crystal & symmetry & system & method & remark & result \\
\hline
Ga₇PAs₅Sb & Cm & neutral antisite gallium on the arsenic sublattice (site 3 of 5), 42 atoms per supercell, pure elements as reference & DFT-PBEsol & doubtful & energy of formation 1.8 eV \\
Ta₂WS₅Se & Cm & substitutional tellurium on the sulfur site (site 3 of 3), sublattice concentration 1/20 & r2SCAN+D3(BJ) & - & a 5.736 Å; unit cell dimension b 9.922 Å; unit-cell edge length c 6.493 Å; avg. dopant–NN distance (3 neighbors) 2.764 Å; change in average atomic volume 1.874 % \\